DFT results

Cs3Li2F6 [I4/mmm, no. 139]
functional: DFT (r2SCAN)
magnetisation: 0.057 T
spin polarisation at Fermi level: -100 %

TlMoH2Cl8 [P-1]
functional: r2SCAN+U+rVV10
magnetisation: 0.043 T

FePt6Au [P4/mmm]
functional: DFT (r2SCAN)
magnetisation: 0.49 T
spin polarisation at Fermi level: 0.0 %

Ru12Zn2P7 [P-6, no. 174]
functional: DFT (r2SCAN)
magnetisation: 0.040 T
spin polarisation at Fermi level: -50 %

Rb2CrU2S6 [C2/m]
functional: r2SCAN+rVV10
magnetisation: 0.30 T
spin polarisation at Fermi level: 100 %

Rb2UBrCl6 [P1, no. 1]
functional: r2SCAN+U
magnetisation: 0.028 T

Ca2Y3Sn4 [P21/c]
functional: DFT (r2SCAN)
magnetisation: 0.041 T
spin polarisation at Fermi level: 47 %

KBaAmWO6 [F-43m, no. 216]
functional: DFT (r2SCAN)
magnetisation: 0.46 T

Mn(SO4)2·2H2O [P-1, no. 2]
functional: r2SCAN+U+rVV10
magnetisation: 0.21 T

KNpPuCl6 [P-31c, no. 163]
functional: r2SCAN+rVV10
magnetisation: 0.40 T

Y2Mg3 [P4/mmm, no. 123]
functional: DFT (r2SCAN)
magnetisation: 0.002 T
spin polarisation at Fermi level: -4 %

Ti8Pt7Al15 [Imm2, no. 44]
functional: DFT (r2SCAN)
magnetisation: 0.023 T
spin polarisation at Fermi level: 14 %

K2Li2SrF7 [C2/m, no. 12]
functional: DFT (r2SCAN)
magnetisation: 0.074 T

Na3Cr3TiSe8 [R-3m, no. 166]
functional: DFT (r2SCAN)
magnetisation: 0.32 T

Fe13Pt3 [Amm2, no. 38]
functional: DFT (r2SCAN)
magnetisation: 2.21 T
spin polarisation at Fermi level: -50 %

CsV3O(PO4)(P2O7)2 [Cm]
functional: r2SCAN+U
magnetisation: 0.089 T

FeSi2 [P4/mmm, no. 123]
functional: DFT (r2SCAN)
magnetisation: 0.048 T
spin polarisation at Fermi level: 73 %

Pa2AsN2 [P-3m1, no. 164]
functional: DFT (r2SCAN)
magnetisation: 0.12 T
spin polarisation at Fermi level: 48 %

La6NiBi2 [P-62m, no. 189]
functional: r2SCAN+rVV10
magnetisation: 0.046 T
spin polarisation at Fermi level: -8 %

Fr2CuO2 [I4/mmm]
functional: r2SCAN+rVV10
magnetisation: 0.088 T
spin polarisation at Fermi level: -100 %

LaCo [R-3m, no. 166]
functional: r2SCAN+rVV10
magnetisation: 0.46 T
spin polarisation at Fermi level: 22 %

CrTiN2 [R-3m, no. 166]
functional: DFT (r2SCAN)
magnetisation: 0.65 T
spin polarisation at Fermi level: -81 %

RaNpS3 [Pnma, no. 62]
functional: r2SCAN+rVV10
magnetisation: 0.25 T

Ni5RhZn4 [P4/mmm, no. 123]
functional: DFT (r2SCAN)
magnetisation: 0.19 T
spin polarisation at Fermi level: -19 %